Calculated properties

Compound; Symmetry; Case; Theory; Result
stannite Cu2CdSiTe4; -; gallium-for-cadmium substitution, 1 out of 4; PBEsol; calculated gap between the highest occupied and lowest unoccupied levels 0.000 eV
AgZn2InS4; I-42m, No. 121; antimony-for-zinc substitution, 1 out of 10; PBEsol; "cell spin magnetic moment 0.926 μB; largest local magnetic moment (spin contribution) 0.252 μB"